Calculated properties

tBuCOOH adsorbed on amorphous SiO2 with 2.1 OSiMe3 and 2.1 OH per nm², coverage 0.69 per nm², reacted: C6H13O2 (with CH3 from the surface, on Si)
functional: HSE06-D3//r2SCAN+rVV10
remark: not checked against measurements; one small patch, and a learned potential made the glass; the surface is metastable, as it has a lower form; other products may be lower
reactive adsorption energy from the gas (negative if exothermic): -1.20 eV

hexafluoroacetylacetone (enol) adsorbed on Si(111), with one H on each top Si atom, coverage 0.87 per nm², reacted: C5H3O2F6 (with H from the surface, on Si)
functional: RPBE-D3//r2SCAN+rVV10
remark: not checked against measurements; other products may be lower
reactive adsorption energy from the gas (negative if exothermic): -1.22 eV